Calculated properties

With r2SCAN, we obtain for HgNiC2O6 [R-3, No. 148] a maximum local spin moment of 1.720 μB. With GW (G₀W₀@PBE), we obtain for Al2CS [P3m1, No. 156] (biaxial ε_∥ = -2.4%, (11-20) plane) a computed smallest direct gap of 3.274 eV. Calculations on WMo3S8 [P-6m2] (-2% biaxial strain in the (0001) plane) with HSE06@PBE yield a computed bandgap of 1.31 eV. With PBE, we obtain for HfZrNb2Si4 [Pmmm, No. 47] (external pressure of 9 GPa) a N(E) within ~0.2 eV of E_F of 0.487 states/eV per atom. With PBEsol, we obtain for In3GaAs2Sb2 [Cm] (-1.2% biaxial strain in the (010) plane) a cell volume per atom of 29.3 Å³ per atom. With PBE+D3(BJ), we obtain for SbBiSeTe2 [R3m, No. 160] (remark: doubtful: the gap is so narrow that the bands may be crossed or inverted) a computed smallest direct gap of 0.133 eV. Calculations on MgCdZnO3 [Cm, No. 8] (uniaxial strain ∥ [001]: +2%) with LDA yield a cell volume per atom of 12.9 Å³ per atom. With r2SCAN, we obtain for Ba2ZrTiO6 [P4/mmm, No. 123] (uniaxial strain ∥ [110]: +1.5%) an E(ε) − E(0) of 2.366 meV atom⁻¹ and a uniaxial tensile stress (negative in compression) of 3.881 GPa.